GGA-PBEsol predicts that VNb2TaSi4 (Pmmm) (at 12 GPa) has a volume per atom of 13.9 Å³ per atom. PBEsol+DMFT gives Ti2Co3Ni2Al3 (No. 99) a maximum dynamically screened moment of a d shell in the paramagnetic state of 0.549 Bohr magnetons, a largest unscreened (instantaneous) d-shell local moment of 1.616 Bohr magnetons and a quasiparticle mass enhancement of 1.543.